Li4MgS3 in P-43m by r²SCAN+rVV10 => calculated VBM–CBM gap 1.15 eV